Simulation summary

Compound	Symmetry	Case	Method	Remark	Net moment [μB/atom]
AgNiRhCl₆	P3̄1m, No. 162	on the lattice of KNiRhCl6	DFT-HSE06	-	0.22
Pt₂PdFe₉	P4/mmm, No. 123	-	DFT-PBEsol	-	2.04
PuNTe	P4/nmm, No. 129	+3% biaxial strain in the (001) plane, other dimensions held	HSE12	-	1.15
VWFe₄	F4̄3m, No. 216	-	DFT-r2SCAN	-	1.62
PdCo₃	P6₃/mmc, No. 194	spins parallel	PBEsol+SOC	-	1.40
Ca₂MnBiO₆	C2/m, No. 12	-0.8% uniaxial strain along [010]	DFT-r2SCAN	-	0.32
Pt₄CoCu₃O₈	R3̄m, No. 166	-	BEEF-vdW	doubtful	0.12
NpFe2Si2	I4/mmm	+4.5% biaxial strain in the (001) plane, other dimensions held	SCAN+rVV10	doubtful	0.10
Ba₃Ta₂CrO₉	P3̄m1, No. 164	+1% uniaxial strain along [0001]	r²SCAN+rVV10	-	0.13
MoRu₄Co₃	Cmm2, No. 35	at 3 GPa	OFR2	-	0.31
MnFe₃	Pmma, No. 51	+4.5% uniaxial strain along [100], other dimensions held	DFT-r2SCAN	-	2.83
UFe2P2	P4/nmm	-	DFT-r2SCAN	doubtful: the cell isn't fully relaxed	0.66